Computed values

r2SCAN ΔSCF on r2SCAN+rVV10 geometries gives an F atom (bonded to Mo, and to Ir of the surface; one of 3 alike) of intact adsorbed MoF6 on bare Ir(111) surface (coverage 0.98 per nm²) (remark: its lab check passed, but had no case like this; partly dissociated, with a bond stretched by over 18%) a core-level F 1s binding energy (from the Fermi level, calibrated to one measured line) of 682.97 eV.
r2SCAN meta-GGA gives an O atom (neighbours Zn at 1.97 Å (which has 4 O), In at 2.09 Å (3 O), In at 2.31 Å (6 O), In at 2.40 Å (5 O); 3.37 Å from the defect) at an O vacancy holding one H (charge 0; as H on metal; the missing O was bonded to 3 In; nearest metals In at 1.7 Å, Zn at 2.4 Å, In at 2.5 Å, Zn at 2.5 Å and Zn at 3.2 Å) in amorphous In-Zn mixed oxide with a molar In-to-Zn ratio of 2:1 (remark: a learned potential made the glass; the structure isn't a minimum in HSE06; it may ionize in a larger cell; this form is never the stable one in HSE06) a net s spin on the atom (in its PAW sphere) of 0.003 electrons and a net p spin on the atom (in its PAW sphere) of 0.065 electrons.
HSE06 hybrid DFT gives F at an interstitial site in monoclinic InGaZnO$_{4}$ (P2/m, monoclinic) (with its cations ordered, in its lowest form at each charge) (remark: not checked against measurements) a lowest principal value of the elastic dipole (positive if it expands the crystal) (charge -1, Fermi level at the valence band top) of 2.5 eV, a middle principal value of the elastic dipole (positive if it expands the crystal) (charge -1, Fermi level at the valence band top) of 9.8 eV and a highest principal value of the elastic dipole (positive if it expands the crystal) (charge -1, Fermi level at the valence band top) of 13.4 eV.
HSE06 ΔSCF gives an O atom (bonded to 2 Si at 1.59 to 1.66 Å with an angle of 134°; 3.4 Å from the defect's centre; 1.5 Å into the amorphous SiO2 from the interface) at a Ge dangling bond (backed by two Si and one Ge) (charge -1; 0.3 Å into the Si0.5Ge0.5 from the interface) in a stack of unstrained Si$_{0.5}$Ge$_{0.5}$(001) with an overlayer of SiO$_{2}$ (remark: atoms' shifts narrowly missed their lab check; one small model of the interface; the alloy is an ordered stand-in) a core-level O 1s binding-energy shift (relative to the mean line inside the amorphous SiO2 without the defect) of -1.57 eV.
PBEsol + Landauer transport predicts that B at an interstitial site of the (101)[010] STGB in θ-CuAl$_{2}$ (4.34 solute atoms per nm²) (remark: the same calculation in r2SCAN missed its lab check on pure metals' clean boundaries; a lower structure of the clean boundary exists; the solute changed the boundary's structure; may not be converged) has a specific resistance added to the clean boundary's of 0.247 fΩ m², a specific resistance of 0.885 fΩ m², a mean electron reflection probability of 47.3 % and a Landauer conductance per area of 0.5342 ×10¹⁵ S/m².
transition-state theory on HSE06-D3(BJ)//r2SCAN+rVV10 gives the reaction [C2H5O]* + Hf(NMe2)4 → NMe2* + [C2H5O]Hf(NMe2)3 (Hf(NMe2)4 = tetrakis(dimethylamido)hafnium) at a full inhibitor layer of ethanol (bound by EtOH + OH* → C2H5O* + H2O; 5.6 per nm²), less one molecule per cell, on Cu2O(100) with 5.6 bridging OH per nm² (a model of copper's native oxide) (1.43 nm² cell, gas at 10 Pa) (remark: not checked against measurements; from a constrained structure, not a true saddle; in the adsorbed product the ligand only bridges to the surface; other bonds change too; with estimated vibrations) a log10 of the net rate per site in s⁻¹, ignoring competing reactions (150 °C) of -33.2, a log10 of the net rate per site in s⁻¹, ignoring competing reactions (250 °C) of -28.1 and a log10 of the net rate per site in s⁻¹, ignoring competing reactions (350 °C) of -24.6.
harmonic transition-state theory on optB88-vdW//rev-vdW-DF2 predicts that SiHF* → SiH* + F* on the Si-terminated NbSi$_{2}$(10-12) surface (remark: the same calculation in rev-vdW-DF2 missed its lab check on barriers; the surface itself rearranges) has a log10 of the forward rate constant in s⁻¹ (200 °C) of 5.7, a log10 of the forward rate constant in s⁻¹ (300 °C) of 6.9, a log10 of the forward rate constant in s⁻¹ (400 °C) of 7.8 and a log10 of the backward rate constant in s⁻¹ (300 °C, per site at unit coverages) of 6.8.
ωB97M-V/C-PCM//B3LYP-D4 predicts that the aqueous cleavage of the Ga-N bond of [Ga(OH)3-NH2]⁻ (a cluster model of GaN in an alkali) by water (3 further explicit waters, in pure water, hydrolysis) (remark: this method missed its lab check; the metal has fewer neighbors than in many solids, so may react far more easily than its film; the metal may hold too few waters; ωB97M-V's barriers on metals are below measured ones) has a Gibbs energy barrier at 25 °C (largest rise from the reactants or any minimum reached first) of 0.0 kJ/mol and a log10 of the Eyring rate per bond in s⁻¹ (25 °C, in pure water) of 12.8.
r2SCAN with a full core hole gives an O atom (neighbours Ga at 1.86 Å (which has 3 O), Ga at 1.89 Å (5 O), Zn at 1.93 Å (4 O); 2.48 Å from the defect) at an O vacancy (charge 0; the missing O was bonded to 2 Ga and 1 Zn; nearest metals Ga at 1.5 Å, Ga at 1.6 Å, Zn at 2.1 Å, Zn at 3.4 Å and Ga at 3.5 Å) in amorphous In-Ga-Zn-O (In:Ga:Zn = 1:2:1) (1 eV broadening, energy scale calibrated to ZnO's measured peak) (remark: such values missed their lab check; a learned potential made the glass) an onset of the O K-edge absorption (where the cross-section reaches 0.25 Mb) of 532.12 eV, a centroid of the O K-edge absorption (over 528 to 548 eV) of 539.01 eV, a peak energy of the O K-edge absorption (1st of 3 peaks) of 534.1 eV, a peak energy of the O K-edge absorption (2nd of 3 peaks) of 538.8 eV and a peak energy of the O K-edge absorption (3rd of 3 peaks) of 543.8 eV.
r2SCAN-D4//ωB97X-D3(BJ) predicts that the gas-phase dissociation Si(OMe)2 → Si(OMe) + OCH3 (remark: not checked against measurements) has a bond dissociation energy at 0 K of 4.52 eV.
PBE0-D3(BJ)//ωB97X-D3(BJ) gives the gas-phase formation of RhHF$_{5}$ and Al(CH$_{3}$)$_{2}$F from RhF$_{6}$ and AlH(CH$_{3}$)$_{2}$ via ligand exchange (remark: not checked against measurements; a species has a lower, rearranged form) a reaction enthalpy at 298 K of -247.5 kJ/mol.
rev-vdW-DF2//r2SCAN+rVV10 predicts that the reaction SiMe3(NMe2) → SiMe3* + NMe2* (dissociative adsorption) on bare monoclinic ZrO2(-111) (1.33 nm² cell) (remark: not checked against measurements) has an adsorption energy before reaction (negative if bound) of -1.12 eV, a reaction energy (from the separated reactants to the product) of -0.71 eV and a reaction energy (from the separated reactants to the product, at the best site found) of -1.48 eV.
ωB97M-V//ωB97X-D3(BJ) gives the gas-phase dissociative ionization e⁻ + SeHEt → SeH + C2H5⁺ + 2 e⁻ (remark: not checked against measurements) a thermochemical threshold energy at 0 K of 10.57 eV.
r2SCAN meta-GGA gives a Zn atom (bonded to 4 O and 1 H; to 4 O without the defect; 1.73 Å from the defect) at interstitial H (charge -1; as H on metal; nearest metals Zn at 1.6 Å, Zn at 1.7 Å, Zn at 2.9 Å, Ga at 3.2 Å and In at 3.5 Å) in amorphous In-Ga-Zn-O (In:Ga:Zn = 1:1:4) (remark: not checked against measurements; a learned potential made the glass; usually not the lowest form at this charge; includes a lasting rearrangement of the glass; without the cell's charged background, about 0.2 eV higher per unit of positive charge; with the core hole its sign may differ) an initial-state Zn 1s binding-energy shift (relative to its element's mean in the defect-free film) of 0.21 eV and an initial-state Zn 1s binding-energy shift (relative to the same atom without the defect) of -0.09 eV.
HSE06 ΔSCF on r2SCAN+rVV10 geometries gives an N atom (in C3H12HfN3; bonded to 2 H and Hf; one of 2 alike) of the adsorbed product of the step N-Hf(NH2)(NEtMe)2* + NH3 → N-Hf(NH2)2(NEtMe)* + HNEtMe (earlier: Hf(NEtMe)4 binds at N-H and loses NEtMe as HNEtMe, then NH3 replaces the grafted group's NEtMe with NH2, releasing HNEtMe) on β-Si$_{3}$N$_{4}$(0001) slab terminated by 6.0 NH$_{2}$ and 6.0 NH per square nanometer of surface (coverage 0.67 per nm²) (remark: not checked against measurements; the product may have lower forms) a core-level N 1s binding-energy shift (relative to N bonded to 3 H in gaseous NH3) of -4.19 eV.
RPBE//rev-vdW-DF2 predicts that CHCHCH* → C$_{2}$H$_{2}$* + CH* on Al/Rh-terminated RhAl(110) (remark: the saddle has no imaginary mode on a rigid slab; the barrier may be too low, as DFT didn't follow the whole path) has an activation barrier from the adsorbed reactant of 1.29 eV.
r2SCAN meta-GGA predicts that a Ga atom (bonded to 4 O at 1.82 to 1.88 Å) (the higher in coupling of 2 such) in amorphous In-Ga-Zn oxide (In:Ga:Zn = 3:1:2) (defect-free, quenched sample 2) (remark: such values missed their lab check; a learned potential made the glass) has a quadrupole coupling C_Q of ⁷¹Ga of 12.7 MHz and a field-gradient asymmetry η of 0.67.
ωB97M-V//ωB97X-D3(BJ) gives the PtBr(CO)⁻ + CO channel of dissociative attachment to PtBr(CO)$_{2}$ in the gas phase (remark: not checked against measurements) a thermochemical threshold energy at 0 K of -2.50 eV.
scalar-relativistic r2SCAN gives a free pair of neutral palladium and platinum atoms (lowest electronic state found, spin-unrestricted) an expectation value of S² (1.5 Å apart) of 2.02, an expectation value of S² (1.6 Å apart) of 2.02, an expectation value of S² (1.8 Å apart) of 2.01, an expectation value of S² (2 Å apart) of 2.01 and an expectation value of S² (2.2 Å apart) of 2.03.
PBEsol + defect scattering theory predicts that substitutional I in hexagonal Ru (P6$_{3}$/mmc, hexagonal) has a residual resistivity in the dilute limit (averaged over directions) of 9.69 μΩ cm per at.%.
r2SCAN with HSE06 band edges gives Pt on Ge's site in GeSi3 (P-4m2) (an ordered alloy) (remark: a charge may not be stable; this method missed its lab check) a lowest stable charge of -1 e.
transition-state theory on rev-vdW-DF2 on r2SCAN+rVV10 geometries gives Ar/1H-MoSe$_{2}$ (one Ar atom, pristine free-standing monolayer) (remark: not checked against measurements; rough, by a factor of ten or more; no tunnelling) a log10 of the rate of crossing the barrier through the sheet in s⁻¹ (per opening, from the gas at 1 bar, 25 °C) of -172.1 and a log10 of the rate of crossing the barrier through the sheet in s⁻¹ (per opening, from the gas at 1 bar, 400 °C) of -73.2.
RPBE on rescaled r2SCAN geometries gives a freestanding 1.89-nm-thick (111)-oriented thin film of cubic Al$_{3}$Sc (Pm-3m, cubic) (8 atomic layers, with 3.5 F atoms/nm² adsorbed in an ordered layer on the top face, 300 K, current along [10-1]) (remark: not checked against measurements) a ballistic conductance per width of 8.15 G₀/nm, a ballistic conductance per cross-sectional area of 0.330 ×10¹⁵ S/m², a ratio to the bulk's ballistic conductance per area of 0.588, a ratio to the bulk's conductivity (at the same constant relaxation time) of 0.305 and a ratio to the clean film's ballistic conductance (along the same crystal direction) of 0.872.
r2SCAN on r2SCAN+rVV10 geometries gives a free-standing (100) film of 6 cation layers cut from θ (C2/m) Al2O3 (indexed on a 11.8 × 2.9 × 5.6 Å cell, 2×1 cell, with 1 H2O taken up on each face per 33 Å² cell) (remark: the same calculation in r2SCAN+rVV10 missed its lab check) a surface energy (mean of both faces, relative to the crystal and free H2O at 0 K) of 0.5 J/m2 and an energy change from the bare film (per H2O taken up, negative if favorable) of -0.694 eV.